Calculated properties

Formula	System	Functional	Remark	Y 3d5/2 CLS relative to the substrate component [eV]
clean bixbyite Y2O3(111) surface	surface Y atom (bonded to 5 O, and to C of the adsorbate; 0.9 Å below the adsorbate-free surface's top heavy atom) beside reacted SiMe3Cl (split into C3H9Si (on O and Y) and Cl (on Y)), coverage 0.52 × 10¹⁴ cm⁻²	PBEsol ΔSCF on r2SCAN+rVV10 geometries	its lab check passed, but had no case like this; other products may be lower; less sure for a transition metal in a compound	0.36